DFT results

## aqueous conversion of [Bi(C2H8N2)2(H2O)4]³⁺ (distorted dodecahedral, singlet, ligand bound by 4 amine N) to [Bi(C2H8N2)2(H2O)3]³⁺ (pentagonal bipyramidal, singlet, ligand bound by 4 amine N), balanced by liquid water; ligand, in any protonation state: ethylenediamine
LC-ωPBE-D3(BJ)/SMD//B3LYP-D4 with no outer waters results
remark: not checked against measurements
standard Gibbs energy difference (products − reactants) at 25 °C: -12.2 kJ/mol

## aqueous conversion of [Ce(C3H2O4)2(H2O)4] (square antiprismatic, singlet, ligand bound by 4 carboxyl O) to [Ce(C3H2O4)2(H2O)3] (capped trigonal prismatic, singlet, ligand bound by 4 carboxyl O), balanced by liquid water; ligand, in any protonation state: malonate
LC-ωPBE-D3(BJ)/SMD//B3LYP-D4 with no outer waters results
remark: not checked against measurements
standard Gibbs energy difference (products − reactants) at 25 °C: 0.2 kJ/mol

## aqueous conversion of [Ca(C2HO4)(H2O)6]⁺ (dodecahedral, singlet, ligand bound by 2 carboxyl O, protonated at carboxyl O) to [Ca(C2HO4)(H2O)5]⁺ (pentagonal bipyramidal, singlet, ligand bound by 2 carboxyl O, protonated at carboxyl O), balanced by liquid water; ligand, in any protonation state: oxalate
LC-ωPBE-D3(BJ)/SMD//B3LYP-D4 with no outer waters results
remark: not checked against measurements
standard Gibbs energy difference (products − reactants) at 25 °C: -5.8 kJ/mol

## the aqueous conversion of [WOF4(H2O)]⁻ (distorted octahedral, doublet) to [WOF4]⁻ (square pyramidal, doublet), balanced by liquid water
r2SCAN-D4/SMD//B3LYP-D4 with no outer waters results
remark: not checked against measurements
standard Gibbs energy difference (products − reactants) at 25 °C: 11.6 kJ/mol

## aqueous conversion of [Ba(NH3)(H2O)8]²⁺ (capped square antiprismatic, singlet) to [Ba(NH3)(H2O)7]²⁺ (dodecahedral, singlet), balanced by liquid water
PBE0-D3(BJ)/SMD//B3LYP-D4 with no outer waters results
remark: not checked against measurements
standard Gibbs energy difference (products − reactants) at 25 °C: -7.7 kJ/mol

## aqueous conversion of [NbO(H3SiO4)2(OH)(H2O)2] (distorted octahedral, singlet, ligand bound by 2 O, protonated at O ×6) to [NbO(H3SiO4)2(OH)(H2O)] (octahedral, singlet, ligand bound by 2 O and 1 OH, protonated at O ×5 and coordinated O), balanced by liquid water; ligand, in any protonation state: silicate
PBE0-D3(BJ)/SMD//B3LYP-D4 with no outer waters results
remark: not checked against measurements
standard Gibbs energy difference (products − reactants) at 25 °C: 15.9 kJ/mol

## aqueous conversion of [Sr(C4H5O6)(H2O)7]⁺ (dodecahedral, singlet, ligand bound by 1 carboxyl O, protonated at alcohol O ×2 and carboxyl O) to [Sr(C4H5O6)(H2O)5]⁺ (dodecahedral, singlet, ligand bound by 2 alcohol OH and 1 carboxyl O, protonated at carboxyl O and coordinated alcohol O ×2), balanced by liquid water; ligand, in any protonation state: L-tartrate
ωB97M-V/SMD//B3LYP-D4 with no outer waters results
remark: not checked against measurements
standard Gibbs energy difference (products − reactants) at 25 °C: 3.1 kJ/mol

## the aqueous conversion of [Zr(C2H3O2)2(OH)3]⁻ (distorted pentagonal bipyramidal, singlet, ligand bound by 4 carboxyl O) to [Zr(C2H3O2)2(OH)3(H2O)]⁻ (octahedral, singlet, ligand bound by 2 carboxyl O), balanced by liquid water; ligand, in any protonation state: acetate
PBE0-D3(BJ)/SMD//B3LYP-D4 with no outer waters results
remark: not checked against measurements
standard Gibbs energy difference (products − reactants) at 25 °C: -5.2 kJ/mol